crystal & symmetry & case & method & DOS within ~0.4 eV of EF [states/eV per atom] \\
\hline
anticotunnite magnesium silicide & - & pressurized to 4 GPa & SOGGA & 0.227 \\
ZrTeSe & P-3m1 & lattice parameters set to PdTeSe values & DFT-r2SCAN & 0.308 \\
TaPt3Se8 & C2/m & - & rVV10 & 0.346 \\
YCo2Ge2 & I4/mmm & - & DFT-HSE06 & 0.256 \\